Simulation summary

[DFT (LDA)] Ba2Sn3O8(110) slab in C2/m, 11.4 Å film: VBM depth below vacuum = 5.24 eV
[hybrid DFT (HSE06)] BaLaNO in Pca21, (010) surface, 8.6 Å film: VBM depth below vacuum = 2.07 eV
[DFT (r2SCAN)] ordered Ga0.5Al0.5As0.5Sb0.5(11-20) slab in R3m, 6.3 Å film: VBM depth below vacuum = 5.22 eV
[r2SCAN+SOC] Zr2PtGe2(100) slab in P4/mbm, 6.5 Å film: VBM depth below vacuum = 3.77 eV